Simulation summary

* lithium europium tetraphosphate (No. 15): r2SCAN mean Bader basin volume (Li) 3.1 Å³, mean Bader basin volume (Eu) 14.9 Å³, mean Bader basin volume (P) 2.8 Å³, mean Bader basin volume (O) 16.1 Å³
* Sc6Co5Pt (No. 65): r2SCAN mean Bader basin volume (Sc) 10.6 Å³, mean Bader basin volume (Co) 20.1 Å³, mean Bader basin volume (Pt) 26.8 Å³